First-principles data

- CoCuP (P4/nmm, #129): SOGGA E_f -0.41 eV atom⁻¹
- PbHg2SSe2 (P3m1, #156): HISS m_e* 0.15 m₀
- double perovskite Sr2AlTaO6 (Fm-3m): HSE06 calculated lowest direct bandgap 5.210 eV
- In3Ga3Sb2P4 (Cm), +1.6% biaxial strain in the (001) plane: CHGNet 0.3.0+D3(BJ) (machine-learned potential) average volume per atom 24.7 Å³ per atom
- ZrGe2O6 (P-31m, #162): LDA calculated bandgap energy 3.32 eV
- La2LuScO6 (P-6m2): TASK m_e* 0.55 m₀
- ZnAgAu2Sc2Mg2 (P-4m2, #115): r²SCAN average volume per atom 18.2 Å³ per atom
- ZrCo2Ge2 (I4/mmm, #139): PBEsol+DMFT largest long-lived d-shell local moment in the paramagnetic state 0.186 μB, maximum short-time (τ = 0) d-shell moment 1.393 μB, mass enhancement m*/m 1.321
- ordered YSc0.5In0.5N2 (Cmmm, #65), +2.4% biaxial (001) strain at constant perpendicular cell length: r²SCAN (remark: doubtful) ⟨ε_∞⟩ 8.791, zero-frequency electronic refractive index (directional average) 2.965
- AlV3Nb2 (R-3m, #166), +2.4% biaxial (11-20) strain at constant perpendicular cell length: r²SCAN (remark: without LO-TO splitting) maximum zone-center phonon frequency (no LO-TO splitting) 414 1/cm
- FeSeS (Pmn2_1, #31), applied [010]–[001] shear of +1.5%: vdW-DF-C09 calculated lowest direct bandgap 0.831 eV
- PdKCsI2Cl2 (P2/m, #10): PBEsol (remark: doubtful) m_e* 0.47 m₀
- AlTi7 (P4/mmm, #123): r²SCAN (remark: doubtful: the average over energy may be far from the value at the Fermi level itself, and can even change the other way) mean density of states in a window of roughly ±0.2 eV centred on E_F 1.183 states/eV per atom
- ZnRu2W (Fm-3m, #225), under an applied pressure of 10 GPa: WC mean density of states in a window of roughly ±0.2 eV centred on E_F 0.154 states/eV per atom, average Fermi velocity 5.316 10⁵ m/s
- HfPdNi (I4mm): AM05 average volume per atom 15.0 Å³ per atom
- ordered In3P0.5Sb0.5Bi2 (P3m1, #156): PBEsol E_f 0.05 eV atom⁻¹
- Ti3NbTa2C3 (P3m1, #156): PET-OMat-S (machine-learned potential) elastic stiffness coefficient c44 45.15 GPa, Poisson's ratio ν_H in the Hill approximation 0.316, aggregate compressional wave velocity V_P 5.651 km s⁻¹, transverse wave speed c_T in a polycrystalline solid 2.930 km s⁻¹, θ_D^el 408.9 K
- Li2CsTeBr (I4mm, #107): PBEsol E_f -1.34 eV atom⁻¹
- orthorhombic indium vanadate, ε_[100] = +1.6%, uniaxial: r²SCAN calculated lowest direct bandgap 3.559 eV
- Ag3CuNa2Cl6 (C2, #5): PBEsol minimum distance from Na to its nearest neighbors 2.659 angstrom, distance from Na to its farthest first-shell neighbor 2.679 angstrom
- BaGa4 (I4/mmm): LDA E_f -0.49 eV atom⁻¹
- GaIn3Sc3N7 (R3m, #160), biaxial ε_∥ = +0.5%, (0001) plane: PET-OMat-S (machine-learned potential) total energy per atom referenced to zero strain 0.757 meV per atom, average of the two in-plane principal stresses (tension taken as positive) 2.024 GPa
- ordered W0.5Mo0.5Te2 (Cmm2, #35): r2SCAN+rVV10 average volume per atom 26.3 Å³ per atom
- antiperovskite Er3InC (Pm-3m): LDA (VWN) (remark: not the ground state) mean density of states in a window of roughly ±0.2 eV centred on E_F 7.770 states/eV per atom, near-E_F spin polarization -88.85 %, largest local magnetic moment (spin contribution) 2.595 μB